non-crystalline In–Ga–Zn oxide with [In]:[Ga]:[Zn] = 1:3:2, O atom (bonded to 1 Ga and 2 Zn; 3.01 Å from the defect) at an O vacancy holding one H (charge -1; as H on metal; the missing O was bonded to 1 In, 1 Ga and 1 Zn; nearest metals Zn at 1.8 Å, In at 2.3 Å, Ga at 2.8 Å, Zn at 3.2 Å and Ga at 3.5 Å)
functional: HSE06 on r²SCAN geometries
remark: such values missed their lab check; a learned potential made the glass; metals trap two of the electrons, and in HSE06 such forms are almost never as stable as charge +1; includes a lasting rearrangement of the glass
¹⁷O NMR quadrupolar coupling parameter C_Q: 4.49 MHz

gas-phase dissociation Al(nPr)Cl⁺ → Al(nPr)⁺ + Cl
functional: ωB97M-V//ωB97X-D3(BJ)
remark: not checked against measurements
ΔE_diss(0 K): 4.46 eV

abstraction reaction Ta(CH3)3Cl2 + H → Ta(CH3)3Cl + HCl in the gas phase
functional: PW6B95-D3(BJ)//ωB97X-D3(BJ)
remark: the same calculation in ωB97M-V missed its lab check on transition metals' reaction enthalpies; strong spin-orbit coupling is left out
enthalpy change from reactants to products at 298 K: -3.7 kJ mol⁻¹

Cr3Si-type Mo3Al, r2SCAN-optimized geometry
functional: LAK + Boltzmann transport with a constant mean free path
remark: the same calculation in r2SCAN missed its lab check; the mean Hall coefficient's sign depends on the scattering that is assumed
ordinary low-field Hall coefficient RH at 295 K (negative for electrons): -2.06 ×10⁻¹⁰ m³/C

bare m-HfO2(-111) surface, C atom (bonded to 2 H and C, and to Hf of the surface; one of 2 alike) of intact adsorbed C2H4, surface coverage 0.76 nm⁻²
functional: HSE06 ΔSCF on r²SCAN+rVV10 geometries
remark: not checked against measurements
C 1s core-level shift (CLS) from the line of C with bonds to 2 H and to C in gas-phase C2H4: -0.65 eV

HfF4 adsorbed on bare TiN(100), coverage 0.86 per nm², intact
functional: vdW-DF2
shortest Hf(adsorbate)-N(surface) bond length: 1.99 Å

Pd5In3 (Pbam), r2SCAN structure, axes c < a < b
functional: DFT (PBEsol)
ρλ along the a axis at constant λ: 17.7 ×10⁻¹⁶ Ω m²
resistivity–mean free path product for transport along b, constant-λ approximation: 17.5 ×10⁻¹⁶ Ω m²
ρ₀λ product along c (constant mean free path approximation): 14.2 ×10⁻¹⁶ Ω m²
resistivity-mean free path product ρλ in the constant-λ approximation (from the orientationally averaged conductivity): 16.3 ×10⁻¹⁶ Ω m²

monoclinic zirconium dioxide (P2_1/c, No. 14), Ce incorporated on the Zr sublattice
functional: r²SCAN with HSE06 band edges
remark: the carriers may be the host's own; a charge may not be stable; a further charge may be stable; not checked against measurements
most positive thermodynamically stable charge state: 2 e

gaseous HfH3Cl, name: chlorotrihydridohafnium
functional: ωB97M-V//ωB97X-D3(BJ)
H 1s contribution to the hole orbital after ionisation without geometry relaxation: 66 %
Hf 5d contribution to the hole orbital after ionisation without geometry relaxation: 25 %
contribution from outside the free atoms' occupied shells to the orbital emptied by vertical ionisation: 5 %
rms radius of the hole orbital for vertical ionization: 1.8 Å

bcc iron (Im-3m, No. 229), substitutional Zr
functional: DFT (PBEsol)
remark: the same calculation in RPBE missed its lab check
relaxation volume: 9.7 Å3
slope of the defect formation energy versus biaxial strain in the (110) plane (tensile positive): -169 meV/%
∂E_form/∂ε for [100] uniaxial loading with free lateral relaxation, tensile strain positive: -42 meV/%

amorphous SiO2 with a surface OH density of 4.1 nm⁻², O atom (in CO2; bonded to C) of reacted CO2 (inserted into a surface Si-O bond), surface coverage 0.69 nm⁻²
functional: r²SCAN+rVV10
remark: one small patch, and a learned potential made the glass; the surface is metastable, as it has a lower form; other products may be lower
internuclear distance of the oxygen-carbon bond: 1.20 Å
height relative to the topmost heavy atom of the surface before adsorption: -0.9 Å

gas-phase reaction GeMe(OH)3 → GeMe(OH)2 + OH
functional: a collision-limit estimate on CCSD(T)//PBE0-D3(BJ)
remark: not checked against measurements
log₁₀ of the upper-bound high-pressure-limit rate coefficient in s⁻¹ at 200 °C: -31.3
log₁₀ of the upper-bound high-pressure-limit rate coefficient in s⁻¹ at 300 °C: -22.6
log₁₀ of the upper-bound high-pressure-limit rate coefficient in s⁻¹ at 400 °C: -16.5

elementary step acac* + O* → CH3C(O)CHC(CH2)O* + OH* on the (321) surface of molybdenum, acac: acetylacetonate
functional: rev-vdW-DF2
remark: this method missed its lab check
activation energy relative to the separately adsorbed reactants: 1.26 eV

bare W(110), tris(tert-butoxy)(hydroxy)silane adsorbed, 1.13 nm² cell
functional: transition-state theory on optB88-vdW//r²SCAN+rVV10
remark: not checked against measurements; crowded by its periodic images; the adsorbed molecule has a nearly broken bond
Arrhenius activation energy of molecular desorption at 250 °C: 1.65 eV
log10[k_des,mol (s⁻¹)] at 150 °C: 1.3
log10[k_des,mol (s⁻¹)] at 250 °C: 5.1
log10[k_des,mol (s⁻¹)] at 350 °C: 7.6
log10[k_des,mol (s⁻¹)] at 450 °C: 9.4

gas-phase DEA reaction GeF4 + e⁻ → GeF3 + F⁻
functional: B2GP-PLYP-D3(BJ)//ωB97X-D3(BJ)
remark: not checked against measurements
thermochemical onset at 0 K: 1.93 eV

amorphous InGaZnO4, O atom (bonded to 2 In, 1 Ga and 1 Zn; 2.99 Å from the defect) at an O vacancy holding one H (charge -1; as H on metal; the missing O was bonded to 1 In, 1 Ga and 1 Zn; nearest metals Ga at 1.4 Å, In at 1.7 Å, Zn at 2.2 Å, Zn at 3.3 Å and In at 3.5 Å)
functional: r2SCAN meta-GGA
remark: such values missed their lab check; a learned potential made the glass; metals trap two of the electrons, and in HSE06 such forms are almost never as stable as charge +1
¹⁷O NMR quadrupolar coupling parameter C_Q: -1.38 MHz
electric field gradient asymmetry parameter: 0.38

As dangling bond (backed by one As, one Ga and one In) with added Cl near the interface of Al2O3 on As-terminated In0.5Ga0.5As(001), d = 0.9 Å into In0.5Ga0.5As, interface 1: upper As-term. In0.5Ga0.5As(001)/Al2O3
functional: r2SCAN meta-GGA
remark: one site in one model; a lower structure may be missing; the passivant doesn't stay bonded at the defect; the defect moves or rebonds away from this site; the same calculation in HSE06 missed its lab check
thermodynamic charge transition level ε(-1/-2) referenced to the In0.5Ga0.5As valence band maximum: 0.15 eV

gaseous Ti(C5Me5)(OMe)2, name: dimethoxo(pentamethylcyclopentadienyl)titanium
functional: r²SCAN-D4//ωB97X-D3(BJ)
remark: not checked against measurements; a ground state's spin is unsure; more diffuse functions might bind the anion more; the ion is at best metastable
EA_adiab: -0.05 eV
VDE of the anion: 0.03 eV

beta-silicon nitride, Pb incorporated on the Si sublattice, net spin moment: 1 μB for charge -1, 0 μB for charge -2
functional: HSE06 hybrid DFT
remark: one charge is never the lowest (negative U); it has rearranged away from the named sites
generalised configuration coordinate offset ΔQ between the -1 and -2 charge states: 26.56 amu^½ Å
largest shift in atomic position between the relaxed -1 and -2 charge states: 1.78 Å

gas-phase reaction ZnCpCl → ZnCp + Cl
functional: PBE0-D3(BJ)
Zn-Cl bond distance to the departing ligand in the reactant complex: 2.098 Å
summed Wiberg-Mayer bond order to the departing ligand: 0.57
reciprocal of the compliance constant of the bond that breaks: 244 N/m
q_Bader(leaving ligand) in the reactant: -0.59 e
electronic dissociation energy with fragments kept at their geometries in the reactant: 431 kJ mol⁻¹

amorphous Al2O3 with a surface OH density of 7.2 nm⁻², N atom (bonded to 2 C) of intact adsorbed 1,2,4-triazole, surface coverage 0.90 nm⁻²
functional: PBEsol ΔSCF on r²SCAN+rVV10 geometries
remark: not checked against measurements; one small patch, and a learned potential made the glass; the surface is metastable, as it has a lower form
core-level N 1s binding-energy shift (relative to N bonded to 2 C in gaseous triazole): -0.24 eV

purple plague (Fm-3m, No. 225), N trapped at a vacancy of Au, nitrogen with 4 Al in its first coordination shell
functional: r2SCAN meta-GGA
N Bader charge: -2.46 e
nitrogen atomic volume V from Bader partitioning: 19.4 Å3

NiSi (Pnma), He migration by the interstitial mechanism, on the way He takes a site of Si and pushes that atom out
functional: r²SCAN+rVV10 on rescaled r²SCAN geometries
remark: not checked against measurements
migration energy Em along [010] excluding zero-point energy: 0.90 eV
diffusion barrier along [010] with r2SCAN zero-point correction: 0.84 eV

HfO2/SiO2/Si(110), mean line of the regular O atoms inside the amorphous SiO2 on the channel's lower face in a stack
functional: PBEsol on HSE06 geometries
remark: one small model of the interface
standard deviation of the initial-state O 1s core-level shift across atoms: 0.20 eV

one F atom replacing one O atom in amorphous In-Ga-Zn oxide (In:Ga:Zn atomic ratio 2:1:3), at an O site originally bonded to Ga at 1.84 Å, Zn at 2.00 Å, Ga at 2.15 Å, In at 2.18 Å, Fermi level at the conduction band minimum, against ½F2 and ½O2
functional: HSE06 hybrid DFT
remark: a learned potential made the glass; not checked against measurements; one site in one model
defect formation energy, q = +1: -0.63 eV
defect formation energy, q = -1: 0.41 eV

otherwise clean Ge(001)-(2×1) surface, reaction H* + Cl* → HCl(g) (recombinative desorption) at the two atoms of one dimer (Ge-H and Sn-Cl), 2.56 nm² surface cell
functional: transition-state theory on r²SCAN+rVV10
remark: this method missed its lab check on barriers; the products lie above the transition state; the reference surface relaxed to a lower form
log k (base 10, s⁻¹), 300 °C: -0.5
log k (base 10, s⁻¹), 400 °C: 1.5
log k (base 10, s⁻¹), 500 °C: 3.0

inward transport of atomic carbon at the Mo3Si (110) facet terminated by silicon, 1.5 C/nm², most stable site at depth ≤ 2.15 Å → most stable site at 2.15–4.3 Å depth
functional: BEEF-vdW + harmonic transition-state theory on rescaled rev-vdW-DF2 geometries and vibrations
remark: not checked against measurements
log10 of the rate coefficient in 1/s at 200 °C: -4.8
log10 of the rate coefficient in 1/s at 300 °C: -1.7
log10 of the rate coefficient in 1/s at 400 °C: 0.5

gas-phase dissociative electron attachment e⁻ + Se(OH)(OMe) → Se(OMe) + OH⁻
functional: CCSD(T)//ωB97X-D3(BJ)
remark: not checked against measurements
thermochemical onset at 0 K: 1.12 eV

gas-phase dissociation Nb(O)Me2 → NbMe2 + O
functional: PBE0-D3(BJ)//ωB97X-D3(BJ)
remark: not checked against measurements
BDE at 0 K: 7.53 eV

SiO2 glass with six Si atoms per OH group (represented by Si36O75H6), one triplet O2 molecule
functional: r²SCAN+rVV10
remark: not checked against measurements; the glass is a bond-switching model; the search can miss sites where the gas takes an electron or reacts
energy of solution at the energetically preferred site (w.r.t. the free gas, negative means bound, median of 5 model cells): -0.32 eV
ZPE-corrected solution energy at the most stable site (relative to the free gas, negative if bound, median of 5 cells): -0.29 eV

the aqueous oxidation of the Ge-Ge bond of GeH2(GeH3)-GeH3 (a cluster model of germanium) by Cl2, 3 further explicit waters, etchant at 1 mol/L, one-step oxidation
functional: PBE0-D3(BJ)/SMD//B3LYP-D4
remark: this method missed its lab check; ωB97M-V's barriers for Ge and SiGe are far above those from measured etch rates
overall free-energy barrier ΔG‡ (25 °C, largest climb from the reactants or any earlier minimum): 72.9 kJ mol⁻¹
log10 k (Eyring, per bond, k in s⁻¹, 25 °C, 1 M etchant): 0.0

oxidative addition reaction Pt(PF3)3 + H2 → PtH2(PF3)3 in the gas phase
functional: ωB97X-D3(BJ)
remark: the path may end in a higher isomer of the product
entropy change of the reaction at 298 K and 1 bar: -123.4 J/(mol K)
zero-point energy correction to the reaction enthalpy: 15.9 kJ mol⁻¹